Calculated properties

At the PET-MAD-S 1.6 (machine-learned potential) level, the (11-20) face of ordered In0.75Al0.25N in No. 156 (8.6 Å slab) shows a surface energy of 1.40 J/m2. At the PBE level, the (001) face of NbV2Si6 in No. 21 (6.4 Å slab) shows a surface energy of 2.17 J/m2. According to PBE, the (010) face of PdNiSi2 in No. 26 (11.9 Å slab) has a surface energy of 1.70 J/m2. According to PBE, the (110) face of ordered Mg0.5Cd0.25Zn0.25O in No. 99 (6.6 Å slab) has a surface energy of 0.56 J/m2. At the LDA level, the (11-20) surface of Au2AgSn in P-6m2 (8.3 Å film) shows a surface energy of 0.68 J/m2. According to PBEsol, the (110) face of anatase-type ZrO2 (5.7 Å slab) has a surface energy of 1.44 J/m2. In the lab, ZrO2 (monoclinic, P21/c) shows a mean surface energy of 1.9 J/m² (surface enthalpy, derived from experimental data). According to PET-MAD-S 1.6 (machine-learned potential), the (010) face of InGaAlBSb4 in No. 8 (4.3 Å slab) has a surface energy of 0.39 J/m2. At the PBE level, the (100) face of ordered Hf0.5Zr0.5O2 in No. 119 (8.0 Å slab) shows a surface energy of 0.90 J/m2.